Computed values

TiVO3 [P21/m], (110) surface, 9.8 Å film
functional: r²SCAN
remark: doubtful
E_vac − EF: 3.28 eV

Co₂GaTa [Fm3̄m], (110) surface plane, film thickness 6.2 Å
functional: GGA-PBEsol
E_vac − EF: 4.64 eV

CoCu₅Ni₄ [C2/m], (110) surface plane, film thickness 10.1 Å
functional: HISS
remark: doubtful
E_vac − EF: 4.18 eV

Cu₄Pt₃ [I4/mmm], (100) surface plane, film thickness 4.1 Å
functional: r²SCAN
E_vac − EF: 4.85 eV

PdScSi [Pnma], (001) surface plane, film thickness 14.9 Å
functional: GGA-PBEsol
E_vac − EF: 3.48 eV

IrPt8 [I4/mmm], (001) surface, 3.9 Å film
functional: r2SCAN+SOC
E_vac − EF: 5.66 eV

Al₂NiTi [P3m1], (112̄0) surface plane, film thickness 7.0 Å
functional: vdW-DF-cx
E_vac − EF: 3.78 eV

Al₂C₂La [P3̄m1], (101̄1) surface plane, film thickness 8.2 Å
functional: GGA-PBEsol
remark: doubtful
E_vac − EF: 2.49 eV

GeI₂La₂, Se replacing I in a sheet, substitution level 1/14
functional: r²SCAN
remark: doubtful
E_vac − EF: 4.99 eV

Ga₈GePt₆ [R3̄], (101̄1) surface plane, film thickness 11.8 Å
functional: HSE
E_vac − EF: 4.70 eV

Ge₄Ni₂Zr₃ [C2/m], (010) surface plane, film thickness 6.0 Å
functional: GGA-PBEsol
E_vac − EF: 4.38 eV

Nb₅Ta₂ [R3̄m], (0001) surface plane, film thickness 13.3 Å
functional: r2SCAN+SOC
E_vac − EF: 3.89 eV

In₈Se [I4/mmm], (100) surface plane, film thickness 11.3 Å
functional: GGA-PBEsol
E_vac − EF: 3.91 eV

AlFeMnTi [F4̄3m], (110) surface plane, film thickness 8.2 Å
functional: GGA-PBEsol
remark: doubtful
E_vac − EF: 4.63 eV

Ca₃Ga₃Ge₂Rh [P6̄2m], (101̄0) surface plane, film thickness 11.9 Å
functional: HSE
E_vac − EF: 2.93 eV

Y3AgZn2 [P4/mmm], (110) surface, 5.0 Å film
functional: GGA-PBEsol
E_vac − EF: 3.30 eV

CGeSi₈ [R3m], (112̄0) surface plane, film thickness 5.6 Å
functional: HSE
E_vac − EF: 5.12 eV

PtAg2 [P-3m1], (10-11) surface, 4.6 Å film
functional: GGA-PBEsol
E_vac − EF: 5.02 eV

AlCo₂Cu₂ [I4/mmm], (001) surface plane, film thickness 14.2 Å
functional: HSE
remark: doubtful
E_vac − EF: 4.35 eV

Sr2PdAg [Fm-3m], (110) surface, 10.6 Å film
functional: rev-vdW-DF2
E_vac − EF: 2.61 eV

Ga₂Mg, (0001) slab, approximately 10 Å thick, with Al on the outermost Ga sites
functional: HSE
E_vac − EF: 4.40 eV

UFeSi [Pnma], (010) surface, 5.8 Å film
functional: r²SCAN
E_vac − EF: 3.97 eV

Pt4SSe4Te3 [Pm], sheet, 2 layers
functional: HSE06+D3(BJ)
remark: doubtful
E_vac − EF: 4.32 eV

TlCu3Se2, (100) film, about 14 Å thick, with Te for the outermost Se
functional: optPBE-vdW
E_vac − EF: 3.97 eV

AgCu2Al [Pmmn], (100) surface, 12.9 Å film
functional: PBEsol+D3(BJ)
E_vac − EF: 4.85 eV

Ti2TeSe6, Sb substituting for Te in a sheet, 1 in 5
functional: GGA-PBEsol
E_vac − EF: 5.39 eV

CeTeCl, (001) film, about 8 Å thick
functional: DFT-LDA
remark: doubtful
E_vac − EF: 4.85 eV

Zr2Ni2In [Cmmm], (110) surface, 3.8 Å film
functional: GGA-PBEsol
E_vac − EF: 3.66 eV

AlFe [Imma], (110) surface plane, film thickness 9.6 Å
functional: DFT-LDA
E_vac − EF: 4.45 eV

Ga₂Mg₄Sr [Cmmm], (100) surface plane, film thickness 9.0 Å
functional: r²SCAN
E_vac − EF: 3.33 eV

Ca2Ir2Ni [Immm], (100) surface, 8.7 Å film
functional: DFT-LDA
E_vac − EF: 2.87 eV

CMoTi, (112̄0) slab, approximately 8 Å thick, with Hf on the outermost Ti sites
functional: optB88-vdW
E_vac − EF: 3.35 eV